First-principles data

MnP-type NiSi(010) / CsCl-type NiAl(110) junction, bottom layer named first, 3:8 surface-cell coincidence, residual strain ≤ 2.8%, close-packed rows at 6° to those of the preceding crystal; DFT-PBEsol (remark: the same calculation in r2SCAN missed its lab check; an idealized interface; a lower structure may exist); W_adh for NiSi (bottom)/NiAl (top): 2.81 J/m2
C54-TiSi2(111) slab with one Ni atom substituted at the Ti site 4.7 Å below its Si-terminated surface, axis convention a < b < c; RPBE on rescaled rev-vdW-DF2 geometries (remark: the same calculation in rev-vdW-DF2 missed its lab check on pure metals; the clean surface is partly reconstructed); substitutional incorporation energy of Ni from its ferromagnetic elemental solid, with the displaced Ti placed in solid Ti: 1.91 eV
ceria (CeO2), As_i; DD-RSH-CAM (remark: a lower state may be missing; r2SCAN misplaces the host's 4f levels; this method missed its lab check); charge-state transition level (+3/+2) referenced to the VBM: 3.32 eV; charge-state transition level (+3/+2) under the CBM: 1.82 eV; charge-state transition level (+2/0) referenced to the VBM: 3.62 eV; charge-state transition level (+2/0) under the CBM: 1.52 eV; acceptor ionization energy (0/−1): 3.68 eV; charge-state transition level (0/−1) under the CBM: 1.45 eV
clean cobalt (0001) surface, reaction Ru(EtCp)(NC4H4) → Ru(EtCp)* + NC4H4* (Ru(EtCp)(NC4H4) = (ethylcyclopentadienyl)(pyrrolyl)ruthenium), 0.84 nm² supercell; r2SCAN+rVV10 (remark: this method missed its lab check on barriers; from a constrained structure, not a true saddle); transition-state level, with the zero of energy at the separated reactants: -2.05 eV
gas-phase dissociative electron attachment e⁻ + SiMe(vinyl) → Si(vinyl)⁻ + CH3; B2GP-PLYP-D3(BJ)//ωB97X-D3(BJ) (remark: not checked against measurements); thermodynamic threshold energy at 0 K: 2.07 eV
reaction CH* → C* + H* on Si-terminated hexagonal MoSi2(10-11); RPBE//rev-vdW-DF2; barrier height from the adsorbed reactant to the transition state: 1.69 eV
β-Si3N4 in P63/m, P on N's site, 6h N site, neutral, P relaxed off the site; DFT-PBEsol (remark: its small supercell probably lowers the symmetry); interatomic distance from P to each of its 2 nearest Si among the neighbours of P and of its original site: 2.11 Å; P–Si stretching force constant for the 2 nearest Si atoms among the neighbors of P and of its initial site: 16.0 eV/Å²; d(P–Si) for the 3rd closest Si neighboring P or its starting site: 2.12 Å; longitudinal spring constant between phosphorus and its 3rd nearest silicon atom among the neighbors of its relaxed and initial positions: 15.5 eV/Å²
bare W(110), reaction [C2H3O2]* + Hf(NMe2)4 → NMe2* + [C2H3O2]Hf(NMe2)3* (Hf(NMe2)4 = tetrakis(dimethylamido)hafnium) at a full inhibitor layer of acetic acid (bound by AcOH → C2H3O2* + ½ H2; 7.4 per nm²), 1.48 nm² cell, gas at 10 Pa; transition-state theory on rev-vdW-DF2//r2SCAN+rVV10 (remark: not checked against measurements; from a constrained structure, not a true saddle; with estimated vibrations); base-10 logarithm of the unimolecular rate constant from the adsorbed state in s⁻¹ at 250 °C: -66.1
reaction Ag(O2CH)(g) + e⁻ → Ag⁺(g) + O2CH⁻(g) + e⁻; r2SCAN-D4//ωB97X-D3(BJ) (remark: not checked against measurements); thermodynamic threshold energy at 0 K: 7.44 eV
3C-SiC:Sb (F-43m, 1.56% of C sites, [Sb] = 7.6×10²⁰ cm⁻³), periodically doped with neutral impurities, r2SCAN cell parameters from before doping, excluding SOC; DFT-r2SCAN (remark: not checked against measurements); electron–dopant scattering potential (rms matrix element × cell volume) for states 1.44 Å⁻¹ apart and 0.00 eV from the band edge: 140 eV Å³
hexagonal aluminum diboride in #191, crystal structure from r2SCAN; DFT-PBEsol; (ρ₀λ)_a, constant mean free path: 10.7 ×10⁻¹⁶ Ω m²; ρλ along the c axis at constant λ: 6.68 ×10⁻¹⁶ Ω m²; resistivity-mean free path product ρλ in the constant-λ approximation (from the orientationally averaged conductivity): 8.93 ×10⁻¹⁶ Ω m²
amorphous In-Ga-Zn oxide (In:Ga:Zn = 10:1:1), In atom (with a share of the trapped electrons; neighbours O at 2.16, 2.17, 2.18, 2.23 and 2.33 Å; nearest metal In at 3.15 Å; 2.03 Å from the defect) at an O vacancy (charge 0; the missing O was bonded to 3 In; nearest metals In at 1.9 Å, In at 2.0 Å, In at 2.3 Å, In at 3.5 Å and In at 3.8 Å); HSE06 on r2SCAN geometries (remark: such values missed their lab check, which had only other elements; a learned potential made the glass; it may ionize in a larger cell); indium-115 quadrupolar coupling C_Q: 71 MHz; quadrupolar asymmetry parameter ηQ: 0.70
hydrogen-passivated silicon (001) surface with 2×1 periodicity, reaction GeCl4(g) + H* → GeCl3* + HCl(g) (exchange with a surface group; the two bonds swap partners) at a surface Si atom, 2.36 nm² surface cell; transition-state theory on rev-vdW-DF2//r2SCAN+rVV10 (remark: not checked against measurements); log₁₀ of the first-order rate constant for reaction from the adsorbed state, in s⁻¹, at 800 °C: 6.8
bare TiN(100) slab, reaction [C4H10N]* + Ru(tmm)(CO)3 → [C4H10N]Ru(tmm)(CO)2* + CO (Ru(tmm)(CO)3 = tricarbonyl(trimethylenemethane)ruthenium) at a full inhibitor layer of butylamine (bound by BuNH2 → C4H10N* + ½ H2; 5.6 per nm²), less one molecule per cell,, 1.78 nm² supercell; rev-vdW-DF2//r2SCAN+rVV10 (remark: not checked against measurements; a higher saddle may lie on the way; a spectator ligand has slipped on or left its metal; an unconfirmed saddle); transition-state level, with the zero of energy at the separated reactants: 1.95 eV
monoclinic arsenic telluride, Cl_i; DD-RSH-CAM (remark: this charge state isn't settled); shortest Cl–Te bond length, q = +1: 2.47 Å; shortest Cl–Te bond length, q = -1: 2.98 Å
elementary step SiH3Br* + * → SiH3* + Br* on Mo(111); RPBE//rev-vdW-DF2 (remark: it probably has a faster way to split; no saddle was found on the path); activation energy along the proposed path, from the adsorbed reactant: 0.00 eV; maximum energy along the proposed reaction path, relative to the gas-phase reactant: -1.27 eV